{"compound": "Cd3In", "space_group": "Immm", "system": "(010) surface, thickness t = 8.3 Å", "method": "PBEsol", "E_vac − EF [eV]": 3.98}
{"compound": "HT-lithium cobalt dioxide", "method": "r²SCANh", "calculated largest energy gap near the Fermi level [eV]": 3.390, "calculated energy gap between occupied and unoccupied states [eV]": 3.390}